Calculations on the O_i^{×} defect in Ti2AlN MAX phase (32-atom cell, μi = μi(pure element)) with vdW-DF-C09 (remark: doubtful: it includes the strain energy of another functional's geometry) yield a formation energy of -3.93 eV. With PET-OMat-S (machine-learned potential), we obtain for a neutral Li vacancy in LiIO3 (P63) (30-atom cell, from the pure elements) a formation energy of 4.33 eV. Calculations on a neutral In vacancy in RbAu4In2 (I4/mcm) (28-atom cell, from the pure elements) with DFT-r2SCAN yield a formation energy of 1.52 eV. With DFT-PBE, we obtain for the Vac_N^{×} defect (site 2 of 2) in Ti5CN4 (R-3m, No. 166) (40-atom cell, μi = μi(pure element)) (remark: doubtful: it includes the strain energy of another functional's geometry) a formation energy of 2.92 eV. Calculations on the Vac_S^{×} defect (site 4 of 4) in Sn4S5Se2Te (Cm, No. 8) (24-atom cell, μi = μi(pure element)) with PET-OMat-S (machine-learned potential) yield a formation energy of 1.10 eV. With DFT-PBEsol, we obtain for the H_i^{×} defect in Ba2ZrSnO6 (P4/mmm, No. 123) (30-atom cell, μi = μi(pure element)) a formation energy of 2.41 eV. With BLYP, we obtain for a neutral B interstitial in WMoB (P3m1) (27-atom cell, from the pure elements) (remark: doubtful: it includes the strain energy of another functional's geometry) a formation energy of 0.90 eV. Calculations on a neutral Sn-on-Ge antisite (site 2 of 5) in Ge5SnN8 (Pm) (28-atom cell, from the pure elements) with DFT-r2SCAN (remark: doubtful: it includes the strain energy of another functional's geometry) yield a formation energy of 1.21 eV. Calculations on the Nb_Ta^{×} defect in TaNb2N3 (P-6m2, No. 187) (24-atom cell, μi = μi(pure element)) with AM05 (remark: doubtful: it includes the strain energy of another functional's geometry) yield a formation energy of 0.01 eV. With DFT-r2SCAN, we obtain for a neutral Nb vacancy in NbFeSb (F-43m) (24-atom cell, from the pure elements) a formation energy of 2.80 eV. Calculations on the Vac_Si^{×} defect (next to 3 Ge, 5 Mo and 2 Si) in Mo3GeSi5 (Fmm2, No. 42) (27-atom cell, μi = μi(pure element)) with DFT-PBEsol yield a formation energy of 2.94 eV. With MACE-MPA-0 (machine-learned potential), we obtain for a neutral Sc-on-Al antisite (site 2 of 2) in Sc3InAl2N6 (C2) (36-atom cell, from the pure elements) a formation energy of -1.60 eV. Calculations on the Vac_Ge^{×} defect in SnSi3CGe3 (R3m, No. 160) (32-atom cell, μi = μi(pure element)) with DFT-PBE yield a formation energy of 0.85 eV. With DFT-r2SCAN, we obtain for the Cu_Ni^{×} defect (site 1 of 3) in Ni3Cu3Al2 (P-4m2, No. 115) (32-atom cell, μi = μi(pure element)) (remark: doubtful: it includes the strain energy of another functional's geometry) a formation energy of 0.46 eV. Calculations on the Vac_Te^{×} defect in wurtzite CdTe (P6_3mc, No. 186) (36-atom cell, Cd-rich growth conditions) with DFT-r2SCAN yield a formation energy of 1.95 eV. Calculations on the In_i^{×} defect in InGa3S6 (R3, No. 146) (30-atom cell, μi = μi(pure element)) with DFT-PBEsol (remark: doubtful: it includes the strain energy of another functional's geometry) yield a formation energy of 0.69 eV.